{"formula": "GaRhRuZr", "sg": "F-43m, cubic", "xc": "PET-OMat-S (machine-learned potential)", "G_Hill [GPa]": 89.13, "Young's modulus (Voigt–Reuss–Hill average) [GPa]": 230.3, "C11 [GPa]": 302.3, "C12 [GPa]": 125.3, "C44 [GPa]": 89.57, "Poisson's ratio (Voigt–Reuss–Hill average)": 0.292}
{"formula": "Ga₃AlMg₂O₈", "sg": "R-3m, rhombohedral", "xc": "MACE-MPA-0 (machine-learned potential)", "G_Hill [GPa]": 77.35, "Young's modulus (Voigt–Reuss–Hill average) [GPa]": 200.6, "C11 [GPa]": 293.2, "C12 [GPa]": 116.8, "C13 [GPa]": 88.29, "C33 [GPa]": 305.6}
{"formula": "CuPt₂Ti", "sg": "I4/mmm, tetragonal", "xc": "EAM (force field)", "G_Hill [GPa]": 58.81, "Young's modulus (Voigt–Reuss–Hill average) [GPa]": 161.2, "C11 [GPa]": 244.9, "C12 [GPa]": 184.5, "C13 [GPa]": 186.4, "C33 [GPa]": 264.7}
{"formula": "InAl₂", "sg": "C2/m, monoclinic", "xc": "PET-OMat-S (machine-learned potential)", "G_Hill [GPa]": 12.26, "Young's modulus (Voigt–Reuss–Hill average) [GPa]": 33.86, "Poisson's ratio (Voigt–Reuss–Hill average)": 0.381, "isotropic aggregate V_P [km/s]": 3.751, "speed of sound (shear waves, polycrystal) [km/s]": 1.645, "θ_D from elastic constants [K]": 201.6}